{"compound": "conversion of aqueous [Ce(NO3)(H2O)8]²⁺ to [Ce(NO3)(OH)(H2O)6]⁺ and H⁺ accompanied by loss of one H2O", "system": "ligand, in any protonation state: nitrate", "method": "r2SCAN-D4/SMD//B3LYP-D4 with no outer waters and a literature proton hydration energy", "remark": "the same calculation in ωB97M-V/SMD missed its lab check; the method's mean absolute error on like measurements is 4.0 log units; Ce's f orbital was held fixed, which can move it by several kJ/mol", "−log₁₀ Ka (T = 25 °C)": 4.6}
{"compound": "Co adatom on Pt(111)", "method": "r2SCAN+rVV10", "dTS(ad–Pt), shortest, lowest-barrier hop [Å]": 2.37, "perpendicular height at the transition state for the most favourable hop, referenced to the clean surface's highest atom [Å]": 1.81, "q_Bader at the saddle point of the easiest hop [e]": 0.65, "absolute Hirshfeld spin moment of the adatom at the saddle point of the easiest hop [μ_B]": 2.45}
{"compound": "Ru(0001)-p(2×2)-O (θ = 1/4, hcp sites)", "system": "S atom (bonded to 3 O and C) of intact adsorbed MeSO3H, at a coverage of 0.99/nm²", "method": "r2SCAN on r2SCAN+rVV10 geometries", "remark": "at best metastable, as a reacted form is lower", "ground-state q_Bader(S) [e]": 3.17, "net Bader charge of the core-ionized sulfur atom, core-hole charge included [e]": 2.31, "Bader electrons gained by the adsorbate upon core-hole creation (overestimates the charge transfer)": 0.36}
{"compound": "isolated neutral Ne–Re atom pair", "system": "lowest electronic state found, relative to the separated-atom limit", "method": "scalar-relativistic LDA", "remark": "not checked against measurements", "interaction energy at a separation of 0.25 Å [eV]": 7157.7, "interaction energy at a separation of 0.3 Å [eV]": 4587.8, "interaction energy at a separation of 0.35 Å [eV]": 3047.4, "interaction energy at a separation of 0.4 Å [eV]": 2107.2, "interaction energy at a separation of 0.45 Å [eV]": 1502.8, "interaction energy at a separation of 0.5 Å [eV]": 1091.8}
{"compound": "gaseous Y(EtCp)", "system": "name: (ethylcyclopentadienyl)yttrium", "method": "ωB97M-V without VV10//ωB97X-D3(BJ)", "remark": "not checked against measurements; a ground state's spin is unsure", "mean static electronic polarizability volume α′ [Å3]": 30.7}
{"compound": "the reaction Ir(MeCp)* → Ir* + (MeCp)* on Ir(211)", "method": "r2SCAN+rVV10//rev-vdW-DF2", "remark": "this method puts whole depositions too far uphill", "reaction energy with each species adsorbed separately [eV]": -0.01}
{"compound": "GaAs (F-43m) at 6.25% Zn occupancy of the Ga site (1.4×10²¹ Zn atoms per cm³)", "system": "periodic dopants in charge state q = 0, undoped lattice parameters from r2SCAN, w/o SOC", "method": "TASK on r2SCAN geometries", "remark": "the same calculation in HSE06 missed its lab check", "theoretical ΔEg on doping (host-like band edges) [eV]": 0.002}
{"compound": "an isolated pair of neutral Rb and Ba atoms", "system": "lowest electronic state found, relative to the separate atoms", "method": "scalar-relativistic PBE0", "remark": "not checked against measurements", "interaction energy at a separation of 0.35 Å [eV]": 8048.1, "interaction energy at a separation of 0.4 Å [eV]": 5508.6, "interaction energy at a separation of 0.45 Å [eV]": 3927.1, "interaction energy at a separation of 0.5 Å [eV]": 2907.8, "interaction energy at a separation of 0.6 Å [eV]": 1695.2, "interaction energy at a separation of 0.7 Å [eV]": 1005.7}
{"compound": "a-GaZnO (Ga:Zn = 2:1)", "system": "O atom (bonded to 3 Ga; 3.15 Å from the defect) at an O vacancy (charge +2; the missing O was bonded to 3 Ga; nearest metals Ga at 2.2 Å, Ga at 2.2 Å, Ga at 2.8 Å, Ga at 3.3 Å and Zn at 3.4 Å)", "method": "r²SCAN", "remark": "such values missed their lab check; a learned potential made the glass; includes a lasting rearrangement of the glass; the sign means little, as η is near 1", "¹⁷O quadrupolar coupling constant C_Q [MHz]": 4.66, "EFG tensor asymmetry": 0.90}
{"compound": "reaction iPr-amd* → CH3CH(CH2)NC(CH3)NCH(CH3)CH3* + H* on Al/Ni-terminated NiAl(110)", "system": "iPr-amd: N,N'-diisopropylacetamidinate", "method": "optB88-vdW//rev-vdW-DF2", "remark": "not checked against measurements", "reaction energy with each species adsorbed separately [eV]": 0.50}
{"compound": "surface reaction SiCl2F2_ads → SiCl2F_ads + F_ads on C54-type TiSi2(131) terminated by both Si and Ti atoms (axis convention a < b < c)", "method": "optB88-vdW//rev-vdW-DF2", "remark": "not checked against measurements", "reaction energy with each species adsorbed separately [eV]": -1.96}
{"compound": "cuprite (Cu2O)", "system": "H interstitial", "method": "DD-RSH-CAM", "remark": "this charge state isn't settled", "d_min(H–Cu), q = +1 [Å]": 1.78, "d_min(H–Cu), q = 0 [Å]": 1.65}
{"compound": "wurtzite AlN", "system": "N-on-Al antisite, net spin moment: 0 μB for charge 0, 1 μB for charge -1, metastable defect configuration for charge -1", "method": "HSE", "remark": "a lower electronic state was found; such values missed their lab check", "E(q = 0, Req of q = -1) − E(q = 0, Req of q = 0) [eV]": 1.33, "SHR in charge state 0, from the geometry of charge state -1": 19, "effective harmonic phonon energy of the q = 0 potential energy curve in the 0/-1 configuration coordinate diagram [meV]": 66, "E(q = -1, Req of q = 0) − E(q = -1, Req of q = -1) [eV]": 2.44, "SHR in charge state -1, from the geometry of charge state 0": 58, "effective harmonic phonon energy of the q = -1 potential energy curve in the 0/-1 configuration coordinate diagram [meV]": 40}
{"compound": "low-density a-InGaZnO4 (ρ = 5.53 g/cm³)", "system": "Zn atom (bonded to 4 O at 1.84 to 2.03 Å), pristine structure from quench run 7", "method": "r²SCAN", "remark": "such values missed their lab check; a learned potential made the glass", "QCC C_Q for Zn-67 [MHz]": -30.4, "EFG tensor asymmetry": 0.82}
{"compound": "2-atom Ir cluster on CH3-terminated Si(111), with one CH3 per top-layer Si atom", "system": "lowest-lying isomer found, unreacted with the support", "method": "GGA-PBEsol", "remark": "the same calculation in r2SCAN+rVV10 missed its lab check; rests on an intact structure that is metastable against reacting with the surface", "E/atom above the bulk metal [eV]": 5.27, "Eb = (E_slab + n E_atom − E_cluster/slab)/n [eV]": 3.10}
{"compound": "one Al atom on free-standing pristine monolayer 1H-MoS2, at 6% biaxial tension", "method": "r2SCAN+rVV10", "remark": "not checked against measurements", "barrier to cross the sheet from its landing position [eV]": 1.31}
{"compound": "Si(001)-2×1, clean, simulated with four surface dimers per cell", "system": "neutral Sb atom on Si's site, surface cell area 1.18 nm²", "method": "HSE06-D3(BJ)//r2SCAN+rVV10", "remark": "r2SCAN+rVV10 missed its lab check", "segregation energy to the 6th atomic layer from the 9th (negative = energetically favored) [eV]": -0.24}
{"compound": "gas-phase reaction Ru(EtCp)Me(CO)2 + SiH4 → Ru(EtCp)H(CO)2 + SiH3Me", "method": "PBE0-D3(BJ)", "remark": "not checked against measurements", "ΔH_rxn at 298 K [kJ/mol]": -70.8, "ΔS_rxn at 298 K and 1 bar [J/(mol K)]": 21}
{"compound": "gaseous Cu(O2CH)", "system": "name: (formato)copper", "method": "PBE0-D3(BJ)//ωB97X-D3(BJ)", "remark": "not checked against measurements", "vertical electron affinity (VEA) [eV]": 0.98, "EA_ad (rearranged anion structure) [eV]": 1.29, "VDE of the anion after isomerisation [eV]": 1.67}
{"compound": "gaseous Fe(CO)4⁻", "system": "doublet, anion of: tetracarbonyliron", "method": "ωB97X-D3(BJ)", "Fe Hirshfeld charge [e]": -0.16, "min. signed Hirshfeld charge on one CO ligand [e]": -0.22, "highest Hirshfeld charge on any carbonyl ligand [e]": -0.18, "Hirshfeld Nα − Nβ for the Fe atom": 0.82, "lowest spin population on any one carbonyl ligand from Hirshfeld analysis": -0.01, "max. Hirshfeld spin population per carbonyl ligand": 0.06}
{"compound": "isolated neutral N–Ni atom pair", "system": "b = 0 trajectory on the lowest electronic state found, as a function of relative translational energy", "method": "scalar-relativistic Hartree-Fock", "remark": "not checked against measurements", "apsis of the collision at 10 eV [Å]": 1.206, "apsis of the collision at 30 eV [Å]": 0.950, "apsis of the collision at 100 eV [Å]": 0.714, "apsis of the collision at 300 eV [Å]": 0.539, "apsis of the collision at 1000 eV [Å]": 0.3649, "apsis of the collision at 3000 eV [Å]": 0.2261}
{"compound": "orthorhombic (oIII, Pca2_1) Hf0.5Zr0.5O2 with 3.12% of its oxygen sites left vacant without charge compensation", "system": "(001) film, +2% biaxial strain, Hf16Zr16O62 SQS cell, single domain, axis 1 = long axis, axis 3 ∥ P (fluorite reference)", "method": "DFT-LDA", "remark": "not checked against measurements", "elastic constant C11 [GPa]": 332, "elastic constant C22 [GPa]": 365, "elastic constant C33 [GPa]": 303, "elastic constant C23 [GPa]": 109, "elastic constant C13 [GPa]": 98, "elastic constant C12 [GPa]": 118}
{"compound": "Sc:AlN (layered hexagonal, held planar, 25 cat.% Sc, full dopant columns along [0001])", "system": "no external stress, supercell composition Al36Sc12N48", "method": "HSE06 on r2SCAN+rVV10 geometries", "remark": "not checked against measurements", "ΔE_VBM with respect to the wurtzite phase (aligned at anion sites) [eV]": 1.42, "conduction-band offset relative to the wurtzite phase, aligned at the anions [eV]": -0.69}
{"compound": "slab model of the orthorhombic Pca21 Hf0.5Zr0.5O2 (011) surface (free-standing, 6 cation layers)", "system": "polar c axis, alternating Hf/Zr planes, (1×2) surface cell, 1 O²⁻ added to the positive face and as many removed from the negative face per 75 Å²", "method": "r2SCAN+rVV10", "remark": "not checked against measurements", "average bond length of 2-fold coordinated O at the negative polar surface [Å]": 2.03, "mean QTAIM charge of O coordinated by 2 cations at the negative-polarization surface [e]": -1.30, "average bond length of 3-fold coordinated O at the negative polar surface [Å]": 2.13, "mean QTAIM charge of O coordinated by 3 cations at the negative-polarization surface [e]": -1.32}